DFT results

When orthorhombic CaZn₄Cu (Cmmm, no. 65) (+0.75% biaxial strain in the (001) plane) is calculated with PET-MAD-S 1.6 (machine-learned potential), the volume is 16.6 Å³ per atom.

When B8 aluminum phosphide is calculated with DFT (r2SCAN), the density of states within about 0.2 eV of the Fermi level is 0.117 states/eV per atom.

We ran MACE-MPA-0 (machine-learned potential) on brownmillerite Sr2In2O5 (Ima2) (-0.8% uniaxial strain along [100]) and found that its energy relative to the unstrained cell is 0.288 meV/atom and its uniaxial stress, positive in tension is -0.708 GPa.

We ran DFT-PBEsol on Cd2MgTe3 (I-4m2) and found that its elastic constant C13 is 34.21 GPa, its elastic constant C33 is 49.30 GPa, its elastic constant C44 is 18.27 GPa, its Poisson's ratio (Hill average) is 0.351, its longitudinal speed of sound in a polycrystal is 3.332 km/s and its transverse speed of sound in a polycrystal is 1.597 km/s.